Calculated properties

| Crystal | Case | Method | Remark | Quadrupole coupling C_Q of ¹⁷O [MHz] | Field-gradient asymmetry η |
|---|---|---|---|---|---|
| non-crystalline InGaZnO4 | O atom (bonded to 1 In and 3 Ga; to 1 In and 2 Ga without the defect; 3.41 Å from the defect) at an O vacancy (charge 0; the missing O was bonded to 1 In, 1 Ga and 2 Zn; nearest metals In at 1.7 Å, Ga at 1.7 Å, Zn at 2.4 Å, Zn at 2.8 Å and In at 3.6 Å) | DFT (r2SCAN) | such values missed their lab check; a learned potential made the glass | 2.04 | 0.73 |